Simulation summary

formula & space group & system & functional & remark & result & measured \\
\hline
PbSiGe2 & R3m, #160 & - & GGA-PBE & - & cell length a 4.227 angstrom; cell parameter along the c axis 21.11 angstrom & - \\
InTe & P63/mmc & sheet, 2 layers & r2SCAN+D3(BJ) & - & electron affinity (EA) 3.95 eV & - \\
TiAu2 & - & (001)-oriented film, around 13 angstroms thick, outermost gold swapped out for silver & GGA-PBEsol & doubtful & spin polarization P close to the Fermi level 24.25 % & - \\
Nb4CN3 & Cmm2 & Se substituting for C, 1 in 4 & LDA & doubtful & DOS within ~0.4 eV of E_F 0.263 states/eV per atom & - \\
Zr3NbW2N6 & Cm, #8 & - & r²SCAN & - & W–neighbour distance averaged over the 6 closest atoms 2.285 angstrom & - \\
antimony sulfobromide (SbSBr) & Pnma, #62 & - & r2SCAN+D3(BJ) & - & calculated max. energy gap near E_F 1.913 eV; calculated HOMO-LUMO energy gap ΔE_HL 1.913 eV & optical gap 2.2 eV (approximate, light absorption) \\
CaSb2 & - & (010) film, about 9 Å thick, with La for the outermost Ca & GGA-PBE & - & work function Φ 3.67 eV & - \\
KMgSb & P63mc & (10-10) surface, 8.3 Å film & PBE+D3(BJ) & - & electron affinity (EA) 1.87 eV & - \\
gold (Au) & - & (110) facet, 4.3 Å slab & PBEsol+D3(BJ) & doubtful: it includes the strain energy of another functional's geometry & surface energy per unit area 2.46 J m-2 & Au (Fm-3m): mean surface energy 1.4 J/m² (solid-vapor) \\
ordered Sn0.5Si0.5O2 & Cmmm, #65 & (010) facet, 13.0 Å slab & MACE-MPA-0+D3(BJ) (machine-learned potential) & - & surface energy per unit area 1.47 J m-2 & - \\
Ca3Cu2O4Cl2 & I4/mmm, #139 & (101) facet, 3.8 Å slab & GGA-PBE & - & work function Φ 5.27 eV & - \\
Nb2W3Mo2 & C2/m, #12 & (100) facet, 14.8 Å slab & GGA-PBE & - & work function Φ 3.36 eV & - \\
Ga2Al4AsPSb4 & P3m1, #156 & - & PBE+D3 & doubtful: it includes the strain energy of another functional's geometry & mixing enthalpy with respect to P3m1 GaAl2PSb2 and P3m1 GaAl2AsSb2 -0.623 meV/atom & - \\
ZnTe & - & (10-10) film, about 11 Å thick, with Se for the outermost Te & GGA-PBEsol & - & electron affinity (EA) 3.89 eV & - \\
MgCuP & Pnma, #62 & nickel-on-copper substitution, substitution level 1/8 & r²SCAN & - & cell length a 6.499 angstrom; b lattice parameter 3.777 angstrom; cell parameter along the c axis 7.060 angstrom; average bond length at the dopant site (4 nearest neighbors) 2.378 angstrom; volume change per atom -1.278 % & - \\
Cd2SSe & P3m1 & (11-20) surface, 4.2 Å film & LAK & doubtful: it includes the strain energy of another functional's geometry & surface energy per unit area 0.36 J m-2 & - \\